Simulation summary

- trigonal Pb5CdS5Se [P3m1, no. 156], uniaxially strained by -1% along [0001]: DFT (LDA) computed VBM–CBM gap 0.36 eV
- VCl2 [C2/m], +1.5% shear strain between [010] and [001]: PBEsol+DMFT maximum dynamically screened moment of a d shell in the paramagnetic state 2.964 Bohr magnetons, max. instantaneous d moment 3.044 Bohr magnetons
- alpha-ZnP2 [P43212], +3% biaxial strain in the (001) plane, other dimensions held: DFT-PBEsol (remark: without LO-TO splitting) highest Γ-point phonon frequency 452 1/cm
- tetragonal Sr2TiRuO6 [I4/m, no. 87], P = 10 GPa: DFT-r2SCAN (remark: without LO-TO splitting) highest Γ-point phonon frequency 865 1/cm
- tetragonal TiPtO4 [I4_1md, no. 109]: SevenNet-l3i5 (machine-learned potential) C44 82.24 GPa, isotropic Poisson ratio (VRH) 0.355, aggregate compressional wave velocity V_P 6.483 km/s, speed of sound (shear waves, polycrystal) 3.076 km/s, Θ_D (elastic) 461.2 K
- tetragonal ZrRuAuZn [I-4m2, no. 119]: DFT-PBEsol orientation-averaged ρλ product 13.44 10⁻¹⁶ Ω m², in-plane ρλ product 33.08 10⁻¹⁶ Ω m², out-of-plane (c-axis) ρλ product 6.142 10⁻¹⁶ Ω m², isotropic Poisson ratio (VRH) 0.359, aggregate compressional wave velocity V_P 4.634 km/s, speed of sound (shear waves, polycrystal) 2.171 km/s
- orthorhombic W2TaMo3 [Cmm2, no. 35]: DFT (LDA) computed VBM–CBM gap 0.00 eV
- tetragonal Al4Pb [I4/m, no. 87]: DFT-HSE06 average volume per atom 19.9 Å3/atom
- orthorhombic VRuIrPt [Pmmm, no. 47]: MACE-MPA-0 (machine-learned potential) lowest zone-centre optic mode frequency (negative when imaginary) 98.89 1/cm
- CaHOBr [P63mc]: DFT-HSE06 (remark: without LO-TO splitting) highest Γ-point phonon frequency 3780 1/cm
- rhombohedral Li3AgCl4 [R3m, no. 160], (0001)-plane biaxial strain: +2%: evGW@r2SCAN computed smallest direct gap 5.982 eV
- rhombohedral GaAu2Sb [R-3m, no. 166]: DFT-r2SCAN D(E) averaged from about 0.2 eV below to about 0.2 eV above E_F 0.412 states/eV per atom, Fermi velocity averaged over the Fermi surface 11.43 10⁵ m/s